trigonal niobium subnitride [P-31m, no. 162], Co diffusing by the vacancy mechanism, occupying the Nb lattice site, associated with a missing Nb atom by RPBE on r2SCAN geometries (remark: not checked against measurements) -> solute–vacancy binding enthalpy at 0 K (positive when the pair is bound) 0.43 eV
cubic nickel monoaluminide [Pm-3m, no. 221], Ti diffusing by the vacancy mechanism, occupying the Ni lattice site, associated with a missing Ni atom by RPBE on r2SCAN geometries (remark: not checked against measurements) -> solute–vacancy binding enthalpy at 0 K (positive when the pair is bound) 0.16 eV
cubic hafnium(III) nitride [Fm-3m, no. 225], Si diffusing by the vacancy mechanism, occupying the Hf lattice site, associated with a missing Hf atom by RPBE on r2SCAN geometries (remark: not checked against measurements) -> solute–vacancy binding enthalpy at 0 K (positive when the pair is bound) 0.29 eV
hexagonal Al1 C1 Ti2 [P63/mmc, no. 194], Co diffusing by the vacancy mechanism, occupying the Al lattice site, associated with a missing Al atom by PBEsol on r2SCAN geometries (remark: not checked against measurements) -> solute–vacancy binding enthalpy at 0 K (positive when the pair is bound) 0.35 eV
TiC [Fm-3m], Ru migration by the vacancy mechanism, on C's site, paired with a vacancy of C by PBEsol on r2SCAN geometries (remark: not checked against measurements) -> solute–vacancy binding enthalpy at 0 K (positive when the pair is bound) 0.64 eV
hexagonal niobium(III) nitride [P-6m2, no. 187], Ru diffusing by the vacancy mechanism, occupying the Nb lattice site, associated with a missing Nb atom by optB86b-vdW on r2SCAN geometries (remark: not checked against measurements) -> solute–vacancy binding enthalpy at 0 K (positive when the pair is bound) 1.01 eV
tetragonal copper dialuminide [I4/mcm, no. 140], Li diffusing by the vacancy mechanism, occupying the Al lattice site, associated with a missing Al atom by PBEsol on r2SCAN geometries (remark: not checked against measurements) -> solute–vacancy binding enthalpy at 0 K (positive when the pair is bound) 0.52 eV
hexagonal titanium carbosilicide [P63/mmc, no. 194], Ru diffusing by the vacancy mechanism, occupying the Si lattice site, associated with a missing Si atom by r²SCAN (remark: not checked against measurements) -> solute–vacancy binding enthalpy at 0 K (positive when the pair is bound) 0.01 eV
Nb4N3 [I4/mmm], Co migration by the vacancy mechanism, on Nb's site, paired with a vacancy of Nb by RPBE on r2SCAN geometries (remark: not checked against measurements) -> solute–vacancy binding enthalpy at 0 K (positive when the pair is bound) 0.11 eV
ZrN [Fm-3m], Zn migration by the vacancy mechanism, on N's site, paired with a vacancy of N by PBEsol on r2SCAN geometries (remark: not checked against measurements) -> solute–vacancy binding enthalpy at 0 K (positive when the pair is bound) 0.15 eV
TaC [Fm-3m], Mn migration by the vacancy mechanism, on C's site, paired with a vacancy of C by optB86b-vdW on r2SCAN geometries (remark: not checked against measurements) -> solute–vacancy binding enthalpy at 0 K (positive when the pair is bound) 0.08 eV
TiAl3 [I4/mmm], Na migration by the vacancy mechanism, on Al's site, paired with a vacancy of Al by RPBE on r2SCAN geometries (remark: not checked against measurements; the host rearranges differently round the pair and the lone vacancy) -> solute–vacancy binding enthalpy at 0 K (positive when the pair is bound) 0.02 eV
RuAl [Pm-3m], Ag migration by the vacancy mechanism, on Al's site, paired with a vacancy of Al by r²SCAN (remark: not checked against measurements; a structure wasn't relaxed in its final electronic state; a lower, disordered structure isn't counted; the vacancy wasn't relaxed in its final electronic state) -> solute–vacancy binding enthalpy at 0 K (positive when the pair is bound) 0.45 eV
tetragonal moly disilicide [I4/mmm, no. 139], Pt diffusing by the vacancy mechanism, occupying the Si lattice site, associated with a missing Si atom by optB86b-vdW on r2SCAN geometries (remark: not checked against measurements; may not be converged with the cell's size) -> solute–vacancy binding enthalpy at 0 K (positive when the pair is bound) 0.28 eV
tetragonal Al1 N2 Ti1 [I41/amd, no. 141], Mn diffusing by the vacancy mechanism, atomically ordered alloy, impurity substituting for nitrogen and paired with a vacant nitrogen site by PBEsol on r2SCAN geometries (remark: not checked against measurements) -> solute–vacancy binding enthalpy at 0 K (positive when the pair is bound) 0.66 eV
NiSi [Pnma], Co migration by the vacancy mechanism, on Ni's site, paired with a vacancy of Ni, axes b < a < c by RPBE on r2SCAN geometries (remark: not checked against measurements) -> solute–vacancy binding enthalpy at 0 K (positive when the pair is bound) 0.05 eV
tetragonal dimolybdenum nitride [I41/amd, no. 141], Ru diffusing by the vacancy mechanism, occupying the Mo lattice site, associated with a missing Mo atom by r²SCAN (remark: not checked against measurements; the host's order may not be its lowest; the perfect host can distort, which makes this less sure; may not be converged with the cell's size; the host rearranges differently round the pair and the lone vacancy) -> solute–vacancy binding enthalpy at 0 K (positive when the pair is bound) 0.47 eV
hexagonal tungsten monocarbide [P-6m2, no. 187], Na diffusing by the vacancy mechanism, occupying the W lattice site, associated with a missing W atom by r²SCAN (remark: not checked against measurements; may not be converged with the cell's size) -> solute–vacancy binding enthalpy at 0 K (positive when the pair is bound) 1.02 eV
cubic Ru1 Ti1 [Pm-3m, no. 221], Al diffusing by the vacancy mechanism, occupying the Ti lattice site, associated with a missing Ti atom by RPBE on r2SCAN geometries (remark: not checked against measurements) -> solute–vacancy binding enthalpy at 0 K (positive when the pair is bound) -0.16 eV
tetragonal tungsten silicide [I4/mmm, no. 139], Li diffusing by the vacancy mechanism, occupying the Si lattice site, associated with a missing Si atom by r²SCAN (remark: not checked against measurements; may not be converged with the cell's size) -> solute–vacancy binding enthalpy at 0 K (positive when the pair is bound) -0.59 eV
Ta2N [P-31m], Au migration by the vacancy mechanism, on Ta's site, paired with a vacancy of Ta by r²SCAN (remark: not checked against measurements) -> solute–vacancy binding enthalpy at 0 K (positive when the pair is bound) 0.78 eV
hexagonal molybdenum monocarbide [P-6m2, no. 187], Cu diffusing by the vacancy mechanism, occupying the C lattice site, associated with a missing C atom by r²SCAN (remark: not checked against measurements) -> solute–vacancy binding enthalpy at 0 K (positive when the pair is bound) 0.30 eV
hexagonal zirconium boride [P6/mmm, no. 191], Al diffusing by the vacancy mechanism, occupying the Zr lattice site, associated with a missing Zr atom by optB86b-vdW on r2SCAN geometries (remark: not checked against measurements; may not be converged with the cell's size) -> solute–vacancy binding enthalpy at 0 K (positive when the pair is bound) 0.04 eV
VN [P-6m2], Ru migration by the vacancy mechanism, on N's site, paired with a vacancy of N by RPBE on r2SCAN geometries (remark: not checked against measurements; the host rearranges differently round the pair and the lone vacancy) -> solute–vacancy binding enthalpy at 0 K (positive when the pair is bound) 1.41 eV
hexagonal Al1 N1 Ti2 [P63/mmc, no. 194], Mo diffusing by the vacancy mechanism, occupying the Al lattice site, associated with a missing Al atom by RPBE on r2SCAN geometries (remark: not checked against measurements) -> solute–vacancy binding enthalpy at 0 K (positive when the pair is bound) 0.02 eV
MoN [Pnma], Ag migration by the vacancy mechanism, on Mo's site, paired with a vacancy of Mo, axes b < c < a by r²SCAN (remark: not checked against measurements; the perfect host can distort, which makes this less sure; a structure wasn't relaxed in its final electronic state) -> solute–vacancy binding enthalpy at 0 K (positive when the pair is bound) 0.57 eV
cubic titanium(III) nitride [Fm-3m, no. 225], Ru diffusing by the vacancy mechanism, occupying the Ti lattice site, associated with a missing Ti atom by r²SCAN (remark: not checked against measurements) -> solute–vacancy binding enthalpy at 0 K (positive when the pair is bound) 0.29 eV
TiSi2 [Fddd], Mg migration by the vacancy mechanism, on Si's site, paired with a vacancy of Si, axes a < b < c by PBEsol on r2SCAN geometries (remark: not checked against measurements) -> solute–vacancy binding enthalpy at 0 K (positive when the pair is bound) 0.48 eV
hexagonal niobium diboride [P6/mmm, no. 191], Co diffusing by the vacancy mechanism, occupying the Nb lattice site, associated with a missing Nb atom by optB86b-vdW on r2SCAN geometries (remark: not checked against measurements) -> solute–vacancy binding enthalpy at 0 K (positive when the pair is bound) -0.02 eV
hexagonal tantalum(III) nitride [P-6m2, no. 187], Mo diffusing by the vacancy mechanism, occupying the Ta lattice site, associated with a missing Ta atom by PBEsol on r2SCAN geometries (remark: not checked against measurements) -> solute–vacancy binding enthalpy at 0 K (positive when the pair is bound) 0.18 eV
ZrC [Fm-3m], Cu migration by the vacancy mechanism, on C's site, paired with a vacancy of C by RPBE on r2SCAN geometries (remark: not checked against measurements) -> solute–vacancy binding enthalpy at 0 K (positive when the pair is bound) 0.12 eV
Ti2N [P42/mnm], Ta migration by the vacancy mechanism, on Ti's site, paired with a vacancy of Ti by r²SCAN (remark: not checked against measurements) -> solute–vacancy binding enthalpy at 0 K (positive when the pair is bound) 0.20 eV